Crystal; Case; Functional; Remark; Result
gaseous SbOCl; name: chlorooxoantimony; G0W0@ωB97X-D3(BJ)//ωB97X-D3(BJ); not checked against measurements; "binding energy of occupied level 2, counted from the highest, with levels of like energy grouped 11.2 eV; binding energy of occupied level 3, counted from the highest, with levels of like energy grouped 11.3 eV; binding energy of occupied level 4, counted from the highest, with levels of like energy grouped 12.5 eV; binding energy of occupied level 5, counted from the highest, with levels of like energy grouped 12.6 eV; binding energy of occupied level 6, counted from the highest, with levels of like energy grouped 13.4 eV; binding energy of occupied level 7, counted from the highest, with levels of like energy grouped 17.5 eV"
gaseous InF3(thf); name: trifluoro(tetrahydrofuran)indium; G0W0@ωB97X-D3(BJ)//ωB97X-D3(BJ); not checked against measurements; "binding energy of occupied level 2, counted from the highest, with levels of like energy grouped 13.1 eV; binding energy of occupied level 3, counted from the highest, with levels of like energy grouped 13.2 eV; binding energy of occupied level 4, counted from the highest, with levels of like energy grouped 13.4 eV; binding energy of occupied level 5, counted from the highest, with levels of like energy grouped 13.5 eV; binding energy of occupied level 6, counted from the highest, with levels of like energy grouped 14.0 eV; binding energy of occupied level 7, counted from the highest, with levels of like energy grouped 14.1 eV"
gaseous Sn(SiMe3)Cl3; name: trichloro(trimethylsilyl)tin; G0W0@ωB97X-D3(BJ)//ωB97X-D3(BJ); not checked against measurements; "binding energy of occupied level 2, counted from the highest, with levels of like energy grouped 11.4 eV; binding energy of occupied level 3, counted from the highest, with levels of like energy grouped 11.8 eV; binding energy of occupied level 4, counted from the highest, with levels of like energy grouped 12.0 eV; binding energy of occupied level 5, counted from the highest, with levels of like energy grouped 12.4 eV; binding energy of occupied level 6, counted from the highest, with levels of like energy grouped 13.1 eV; binding energy of occupied level 7, counted from the highest, with levels of like energy grouped 14.4 eV"
gaseous SnOBr2; name: dibromooxotin; G0W0@ωB97X-D3(BJ)//ωB97X-D3(BJ); not checked against measurements; "binding energy of occupied level 2, counted from the highest, with levels of like energy grouped 11.5 eV; binding energy of occupied level 3, counted from the highest, with levels of like energy grouped 11.5 eV; binding energy of occupied level 4, counted from the highest, with levels of like energy grouped 11.8 eV; binding energy of occupied level 5, counted from the highest, with levels of like energy grouped 12.5 eV; binding energy of occupied level 6, counted from the highest, with levels of like energy grouped 12.6 eV; binding energy of occupied level 7, counted from the highest, with levels of like energy grouped 13.4 eV"
gaseous AlMe3(OMe2); name: (dimethyl ether)trimethylaluminium; G0W0@ωB97X-D3(BJ)//ωB97X-D3(BJ); not checked against measurements; "binding energy of occupied level 2, counted from the highest, with levels of like energy grouped 11.5 eV; binding energy of occupied level 3, counted from the highest, with levels of like energy grouped 12.3 eV; binding energy of occupied level 4, counted from the highest, with levels of like energy grouped 12.9 eV; binding energy of occupied level 5, counted from the highest, with levels of like energy grouped 13.2 eV; binding energy of occupied level 6, counted from the highest, with levels of like energy grouped 14.3 eV; binding energy of occupied level 7, counted from the highest, with levels of like energy grouped 14.8 eV"
gaseous CaS; name: calcium monosulfide; G0W0@ωB97X-D3(BJ)//ωB97X-D3(BJ); not checked against measurements; "binding energy of occupied level 2, counted from the highest, with levels of like energy grouped 6.9 eV; binding energy of occupied level 3, counted from the highest, with levels of like energy grouped 16.6 eV"
gaseous ZnCpCl; name: chloro(cyclopentadienyl)zinc; G0W0@ωB97X-D3(BJ)//ωB97X-D3(BJ); not checked against measurements; "binding energy of occupied level 2, counted from the highest, with levels of like energy grouped 11.1 eV; binding energy of occupied level 3, counted from the highest, with levels of like energy grouped 12.2 eV; binding energy of occupied level 4, counted from the highest, with levels of like energy grouped 13.7 eV; binding energy of occupied level 5, counted from the highest, with levels of like energy grouped 14.3 eV; binding energy of occupied level 6, counted from the highest, with levels of like energy grouped 14.5 eV; binding energy of occupied level 7, counted from the highest, with levels of like energy grouped 17.1 eV"
gaseous AlMe2(NC4H8); name: dimethyl(pyrrolidino)aluminium; G0W0@ωB97X-D3(BJ)//ωB97X-D3(BJ); not checked against measurements; "binding energy of occupied level 2, counted from the highest, with levels of like energy grouped 10.1 eV; binding energy of occupied level 3, counted from the highest, with levels of like energy grouped 11.0 eV; binding energy of occupied level 4, counted from the highest, with levels of like energy grouped 11.6 eV; binding energy of occupied level 5, counted from the highest, with levels of like energy grouped 12.0 eV; binding energy of occupied level 6, counted from the highest, with levels of like energy grouped 12.9 eV; binding energy of occupied level 7, counted from the highest, with levels of like energy grouped 12.9 eV"